Simulation summary

Crystal & Space group & Case & Theory & Remark & Result \\
\hline
NbFe4Pd & F-43m & neutral Nb-on-Pd antisite, 24-atom cell & DFT (LDA) & - & N(E) within ~0.4 eV of E_F 1.140 states/eV per atom; spin polarization near the Fermi level -9.86 %; net magnetic moment of the simulation cell (spin only) 23.14 μB; maximum atom-resolved spin moment 1.564 μB \\
Ta2Si & I4/mcm & - & optPBE-vdW & - & N(E) within ~0.4 eV of E_F 0.614 states/eV per atom \\
SrCa2LaNi intermetallic & P4/mmm, #123 & neutral Ni vacancy, 30 atoms/cell & rev-vdW-DF2 & - & N(E) within ~0.4 eV of E_F 1.035 states/eV per atom \\
Hf3Zr3AlBi2 intermetallic & P-62m, #189 & - & LAK & - & N(E) within ~0.4 eV of E_F 0.340 states/eV per atom \\
β-Nb2C & - & - & HISS & - & N(E) within ~0.4 eV of E_F 0.315 states/eV per atom \\
Fe5Co6Ge & Immm & - & DFT-PBEsol & - & N(E) within ~0.4 eV of E_F 0.870 states/eV per atom; spin polarization near the Fermi level -57.70 %; maximum atom-resolved spin moment 2.790 μB \\
RuBr3 (ruthenium bromide) & P63/mcm, #193 & neutral Cu in an interstitial position, 24 atoms/cell & HSE12s & - & N(E) within ~0.4 eV of E_F 0.159 states/eV per atom \\
Fe15Pd intermetallic & Pm-3m, #221 & neutral Fe vacancy (site 2 of 4), 32 atoms/cell & DFT (r2SCAN) & - & N(E) within ~0.4 eV of E_F 0.630 states/eV per atom; spin polarization near the Fermi level -60.61 %; net magnetic moment of the simulation cell (spin only) 79.7 μB; maximum atom-resolved spin moment 3.010 μB \\
infinite-layer CaCuO2 & - & - & rev-vdW-DF2 & - & N(E) within ~0.4 eV of E_F 0.187 states/eV per atom \\
HfZr2MoN4 (hafnium zirconium molybdenum nitride) & P3m1, #156 & Ti dopant on a Hf site, 1 of 4 replaced & hybrid DFT (HSE06) & - & N(E) within ~0.4 eV of E_F 0.393 states/eV per atom \\
ZrNbTe4 (zirconium niobium telluride) & P-3m1, #164 & Ta dopant on a Nb site, 1 of 4 replaced & hybrid DFT (HSE06) & - & N(E) within ~0.4 eV of E_F 0.400 states/eV per atom \\
Ca4CuSe5 (calcium copper selenide) & Immm, #71 & - & hybrid DFT (HSE06) & - & N(E) within ~0.4 eV of E_F 0.275 states/eV per atom \\
MoRh4 intermetallic & I4/mmm, #139 & - & HISS & - & N(E) within ~0.4 eV of E_F 0.610 states/eV per atom \\
Ag5Al intermetallic & Pmmn, #59 & - & DFT-PBEsol & - & N(E) within ~0.4 eV of E_F 0.293 states/eV per atom \\
Co2Al5 intermetallic & P63/mmc, #194 & Ru dopant on a Co site (12-fold site), 1 of 8 replaced & TASK & - & N(E) within ~0.4 eV of E_F 0.311 states/eV per atom \\
Ta5Mo3 & C2/m & Nb substituting for Ta (site 3 of 3), 1 in 15 & DFT (r2SCAN) & - & N(E) within ~0.4 eV of E_F 0.778 states/eV per atom \\
FeCoB (iron cobalt boride) & Ima2, #46 & - & DFT (r2SCAN) & - & N(E) within ~0.4 eV of E_F 0.522 states/eV per atom; spin polarization near the Fermi level -53.73 %; maximum atom-resolved spin moment 2.536 μB; enthalpy of mixing ΔH_mix from the I4/mcm end members Fe2B and Co2B -21.65 meV atom⁻¹ \\
ordered Ge1.5Si1.5C2 & Imm2, #44 & P dopant on a Ge site (site 1 of 3), 1 of 15 replaced & GFN1-xTB (tight binding) & - & N(E) within ~0.4 eV of E_F 0.154 states/eV per atom \\
Ba2Sr4MgIn & P4mm & - & DFT (r2SCAN) & - & N(E) within ~0.4 eV of E_F 0.997 states/eV per atom \\
Pd3Au2SnAs2 (palladium gold tin arsenide) & Cm, #8 & - & mBEEF & - & N(E) within ~0.4 eV of E_F 0.370 states/eV per atom \\
ordered Fe3Si0.5Ge0.5 & P4/mmm, #123 & - & DFT-PBEsol & - & N(E) within ~0.4 eV of E_F 0.914 states/eV per atom; spin polarization near the Fermi level 8.20 %; maximum atom-resolved spin moment 2.541 μB; spin-orbit-induced magnetic anisotropy energy (positive for an easy axis) 0.001 meV atom⁻¹; magnetocrystalline anisotropy energy density (positive for an easy axis) 0.016 MJ/m³; orbital moment m_orb of the most strongly magnetic element 0.029 μB \\
NbVMo2B4 (niobium vanadium molybdenum boride) & Amm2, #38 & Ga dopant on a B site (site 1 of 3), 1 of 12 replaced & r2SCAN+SOC & - & N(E) within ~0.4 eV of E_F 0.419 states/eV per atom \\
Ge10Si5C & Pm & P substituting for Ge (site 3 of 10), 1 in 20 & DFT (r2SCAN) & - & N(E) within ~0.4 eV of E_F 0.113 states/eV per atom \\
TaNb2MoS8 (tantalum niobium molybdenum sulfide) & Pmm2, #25 & - & WC & - & N(E) within ~0.4 eV of E_F 0.583 states/eV per atom \\
Ti2Zn5Sn & Pbam & - & DFT (LDA) & - & N(E) within ~0.4 eV of E_F 0.431 states/eV per atom \\
ordered CuIn1.5Ga0.5Te4 & F222, #22 & - & DFT (r2SCAN) & - & N(E) within ~0.4 eV of E_F 0.567 states/eV per atom; enthalpy of mixing ΔH_mix from the P-42m end members CuGa2Te4 and CuIn2Te4 4.898 meV atom⁻¹ \\
ordered Sc2As0.5Sb0.5Bi & P2/m, #10 & - & BEEF-vdW & - & N(E) within ~0.4 eV of E_F 0.249 states/eV per atom \\
Sc4AgAuHgAl & C2/m, #12 & - & DFT (r2SCAN) & - & N(E) within ~0.4 eV of E_F 0.719 states/eV per atom; enthalpy of mixing ΔH_mix from the R-3m end members Sc4Ag2HgAl and Sc4Au2HgAl -3.346 meV atom⁻¹ \\
CsRbHgF6 & P3m1 & neutral H interstitial, 27-atom cell & DFT (r2SCAN) & doubtful: the cells may differ in a second way, such as a distortion that only some of them made, so their differences needn't come from the stated change & N(E) within ~0.4 eV of E_F 0.465 states/eV per atom \\
Co2HfSi2 (cobalt hafnium silicide) & I4/mmm, #139 & - & optB86b-vdW & - & N(E) within ~0.4 eV of E_F 0.558 states/eV per atom \\
SrZn2GeSi & I4mm, #107 & - & DFT-PBEsol & - & N(E) within ~0.4 eV of E_F 0.225 states/eV per atom \\
CrNi3S4 (chromium nickel sulfide) & P-43m, #215 & neutral B in an interstitial position, 32 atoms/cell & DFT (LDA) & - & N(E) within ~0.4 eV of E_F 0.684 states/eV per atom; net magnetic moment of the simulation cell (spin only) 0.000 μB; maximum atom-resolved spin moment 0.000 μB \\